DFT results

Q: What does r2SCAN, from the optical spectrum give for Pd5Te7 (C2/m)?
A: The plasma frequency of the Drude term is 3.34 eV.

Task: estimate the r2SCAN+D4, from the optical spectrum result for 1T-titanium ditelluride (P-3m1, trigonal).
Answer: plasma frequency of the Drude term 2.62 eV

Q: What does r2SCAN+rVV10, from the optical spectrum give for ThSn2 (Cmcm)?
A: The plasma frequency of the Drude term is 3.11 eV.

Q: What does r2SCAN, from the optical spectrum give for pyrite-type palladium diselenide?
A: The plasma frequency of the Drude term is 3.48 eV.